First-principles data

formula; case; method; remark; result
reactant complex of the gas-phase ligand exchange Mo(N(CH3)2)4 + SiH2I2 → Mo(N(CH3)2)3I + SiH2IN(CH3)2; singlet spin state; ωB97X-D3(BJ) (ωB97X-V for some structures); -; entropy at 298 K and 1 bar relative to the separated reactants -201.8 J/(mol K)
intermediate of the gas-phase ligand exchange Mo((CH3)3CN)2(N(CH3)2)2 + AlH(CH3)2 → MoH((CH3)3CN)2(N(CH3)2) + Al(N(CH3)2)(CH3)2; spin multiplicity 1, containing both the breaking and the forming bonds; ωB97X-D3(BJ); -; "entropy at 298 K and 1 bar relative to the separated reactants -218.1 J/(mol K); Mo-Al distance (additional bond between the two reactants) 2.89 Å; Mo-Al Mayer bond order (additional bond between the two reactants) 0.15; total Hirshfeld charge on the first reactant's atoms 0.14 e"
product complex of the gas-phase reaction Ru(cyclo[CHCHCHCHN])(EtCp) + Si(O)(OSiH3)3 → Ru(cyclo[C(CHCH3)CHCHCHCH])(cyclo[CHCHCHCHN]) + Si(OH)(OSiH3)3; "doublet; second reactant: a molecular model of a non-bridging oxygen, which is an Si-O radical; surface modeled: silica"; ωB97X-D3(BJ); -; "entropy at 298 K and 1 bar relative to the separated reactants -213.3 J/(mol K); total Hirshfeld charge on the first reactant's atoms 0.29 e; net spin population on the first reactant's atoms 0.99"
reactant complex of the protolysis reaction WOCl4 + CH3CH(CH3)OH → WO(CH3CH(CH3)O)Cl3 + HCl in the gas phase; singlet spin state; ωB97X-D3(BJ); -; "entropy at 298 K and 1 bar relative to the separated reactants -161.6 J/(mol K); total Hirshfeld charge on the first reactant's atoms -0.19 e"
product complex of the gas-phase protolysis Cu(hfac)(cod) + HI → Cu(cod)I + Hhfac; "singlet; Hhfac: hexafluoroacetylacetone (enol), cod: 1,5-cyclooctadiene, hfac: hexafluoroacetylacetonate"; ωB97X-D3(BJ); -; "entropy at 298 K and 1 bar relative to the separated reactants -142.2 J/(mol K); total Hirshfeld charge on the first reactant's atoms 0.28 e"
intermediate of the gas-phase ligand exchange Sc(Me-amd)Cp2 + Si2H6 → ScHCp2 + CH3NC(CH3)N(CH3)SiH2SiH3; "singlet, with both the old and the new bonds; Me-amd: N,N'-dimethylacetamidinate"; ωB97X-D3(BJ); -; "entropy at 298 K and 1 bar relative to the separated reactants -212.5 J/(mol K); Sc-Si distance (additional bond between the two reactants) 3.16 Å; Sc-Si Mayer bond order (additional bond between the two reactants) 0.21; total Hirshfeld charge on the first reactant's atoms 0.20 e"
product complex of the gas-phase protolysis Sc(Me-amd)3 + CH3OH → Sc(Me-amd)2(CH3O) + HMe-amd; "singlet; HMe-amd: N,N'-dimethylacetamidine, Me-amd: N,N'-dimethylacetamidinate"; ωB97X-D3(BJ); -; "entropy at 298 K and 1 bar relative to the separated reactants -158.9 J/(mol K); total Hirshfeld charge on the first reactant's atoms 0.16 e"
intermediate of the gas-phase reaction Zr(N(CH3)2)4 + Si(NH2)4 → Zr(N(CH3)2)3(NH2) + Si(NH2)3(N(CH3)2); "singlet, with both the old and the new bonds; second reactant: a molecular model of an amino group; surface modeled: silicon nitride"; ωB97X-D3(BJ); -; "entropy at 298 K and 1 bar relative to the separated reactants -238.9 J/(mol K); Zr-N distance (additional bond between the two reactants) 2.43 Å; Zr-N Mayer bond order (additional bond between the two reactants) 0.37; total Hirshfeld charge on the first reactant's atoms -0.04 e"
precursor complex in the gas-phase ligand metathesis of TaH2F3 with AlH3 giving TaH3F2 and AlH2F; singlet spin state; ωB97X-D3(BJ); -; "entropy at 298 K and 1 bar relative to the separated reactants -145.9 J/(mol K); Ta-Al distance (additional bond between the two reactants) 2.88 Å; Ta-Al Mayer bond order (additional bond between the two reactants) 0.35; H-Al distance (additional bond between the two reactants) 1.71 Å; H-Al Mayer bond order (additional bond between the two reactants) 0.42; total Hirshfeld charge on the first reactant's atoms -0.02 e"
pre-reaction complex of the gas-phase protolysis Mo(NH2)Cl3 + NH3 → Mo(NH2)2Cl2 + HCl; triplet state; ωB97X-D3(BJ); -; "entropy at 298 K and 1 bar relative to the separated reactants -153.7 J/(mol K); total Hirshfeld charge on the first reactant's atoms -0.25 e; net spin population on the first reactant's atoms 1.96"
pre-reaction complex of the gas-phase protolysis Ga(C2H5)2(OH) + H2O → Ga(C2H5)(OH)2 + C2H6; singlet spin state; ωB97X-D3(BJ); -; "entropy at 298 K and 1 bar relative to the separated reactants -137.4 J/(mol K); total Hirshfeld charge on the first reactant's atoms -0.14 e"
the product complex of the gas-phase ligand exchange Nb((CH3)3CN)(N(CH3)2)3 + SiH(CH3)3 → NbH((CH3)3CN)(N(CH3)2)2 + Si(CH3)3(N(CH3)2); singlet; ωB97X-D3(BJ); -; "entropy at 298 K and 1 bar relative to the separated reactants -199.5 J/(mol K); total Hirshfeld charge on the first reactant's atoms 0.05 e"
the reactant complex of the gas-phase protolysis RuCl4 + H2O2 → Ru(OOH)Cl3 + HCl; singlet; ωB97X-D3(BJ); a ground state's spin is unsure; entropy at 298 K and 1 bar relative to the separated reactants -152.4 J/(mol K)
intermediate of the gas-phase protolysis Ir(hfac)(CO)2 + HI → IrI(CO)2 + Hhfac; "singlet, whose only reacting bonds are the old Ir-O and the new Ir-I; Hhfac: hexafluoroacetylacetone (enol), hfac: hexafluoroacetylacetonate"; ωB97X-D3(BJ); -; "entropy at 298 K and 1 bar relative to the separated reactants -150.1 J/(mol K); Ir-H distance (additional bond between the two reactants) 1.56 Å; Ir-H Mayer bond order (additional bond between the two reactants) 0.87; C-I distance (additional bond between the two reactants) 4.54 Å; C-I Mayer bond order (additional bond between the two reactants) 0.13; total Hirshfeld charge on the first reactant's atoms 0.21 e"
product complex of the gas-phase ligand exchange V(N(CH3)2)4 + AlCl3 → V(N(CH3)2)3Cl + Al(N(CH3)2)Cl2; multiplicity = 2; ωB97X-D3(BJ); -; "entropy at 298 K and 1 bar relative to the separated reactants -213.2 J/(mol K); N-Al distance (additional bond between the two reactants) 1.88 Å; N-Al Mayer bond order (additional bond between the two reactants) 0.74; total Hirshfeld charge on the first reactant's atoms 0.33 e; net spin population on the first reactant's atoms 0.97"
product complex of the gas-phase ligand metathesis GaF3 + Al(N(CH3)2)3 → Ga(N(CH3)2)F2 + Al(N(CH3)2)2F; singlet spin state; ωB97X-D3(BJ); -; "entropy at 298 K and 1 bar relative to the separated reactants -186.3 J/(mol K); Ga-N distance (additional bond between the two reactants) 1.97 Å; Ga-N Mayer bond order (additional bond between the two reactants) 0.69; total Hirshfeld charge on the first reactant's atoms -0.37 e"
intermediate of the gas-phase ligand exchange Rh(EtCp)(cod) + AlCl3 → Rh(cod)Cl + Al(EtCp)Cl2; "singlet, with both the old and the new bonds; cod: 1,5-cyclooctadiene"; ωB97X-D3(BJ); -; "entropy at 298 K and 1 bar relative to the separated reactants -177.3 J/(mol K); total Hirshfeld charge on the first reactant's atoms 0.25 e"
intermediate of the gas-phase ligand exchange Mo(CH2CHCH2)Cp(CO)2 + GeH4 → MoHCp(CO)2 + GeH3CH2CHCH2; S = 0, has the new Mo–H bond and the Mo–C bond to be cleaved, lacks the other reacting bonds; ωB97X-D3(BJ); -; "entropy at 298 K and 1 bar relative to the separated reactants -129.9 J/(mol K); Mo-Ge distance (additional bond between the two reactants) 2.56 Å; Mo-Ge Mayer bond order (additional bond between the two reactants) 0.83; C-Ge distance (additional bond between the two reactants) 3.05 Å; C-Ge Mayer bond order (additional bond between the two reactants) 0.12; total Hirshfeld charge on the first reactant's atoms 0.17 e"
the reactant complex of the gas-phase ligand exchange Al(CH3)2Cl + SiH2I2 → Al(CH3)2I + SiH2ClI; singlet; ωB97X-D3(BJ); -; "entropy at 298 K and 1 bar relative to the separated reactants -164.1 J/(mol K); total Hirshfeld charge on the first reactant's atoms -0.21 e"
the reactant complex of the gas-phase ligand exchange AlH(CH3)2 + SiCl(CH3)3 → AlH(CH3)Cl + Si(CH3)4; singlet; ωB97X-D3(BJ); -; "entropy at 298 K and 1 bar relative to the separated reactants -157.2 J/(mol K); total Hirshfeld charge on the first reactant's atoms -0.25 e"
pre-abstraction complex for SnCl4 + SiCl3 → SnCl3 + SiCl4 (gas phase); multiplicity = 2; ωB97X-D3(BJ); -; "entropy at 298 K and 1 bar relative to the separated reactants -155.2 J/(mol K); Sn-Si distance (additional bond between the two reactants) 3.36 Å; Sn-Si Mayer bond order (additional bond between the two reactants) 0.16; total Hirshfeld charge on the first reactant's atoms 0.00 e; net spin population on the first reactant's atoms 0.19"
the reactant complex of the gas-phase protolysis Ta(CH3)Cl2F2 + HF → TaCl2F3 + CH4; singlet; ωB97X-D3(BJ); -; "entropy at 298 K and 1 bar relative to the separated reactants -141.6 J/(mol K); total Hirshfeld charge on the first reactant's atoms -0.11 e"
pre-abstraction complex for GeCl2 + SiCl3 → GeCl + SiCl4 (gas phase); multiplicity = 2; ωB97X-D3(BJ); -; "entropy at 298 K and 1 bar relative to the separated reactants -164.1 J/(mol K); Ge-Si distance (additional bond between the two reactants) 2.39 Å; Ge-Si Mayer bond order (additional bond between the two reactants) 0.86; total Hirshfeld charge on the first reactant's atoms -0.03 e; net spin population on the first reactant's atoms 0.81"
an intermediate of the gas-phase ligand exchange CuI + Al(C2H5)3 → Cu(C2H5) + Al(C2H5)2I; singlet, with both the old and the new bonds; ωB97X-D3(BJ); -; "entropy at 298 K and 1 bar relative to the separated reactants -166.7 J/(mol K); Cu-Al distance (additional bond between the two reactants) 2.36 Å; Cu-Al Mayer bond order (additional bond between the two reactants) 0.26; total Hirshfeld charge on the first reactant's atoms 0.16 e"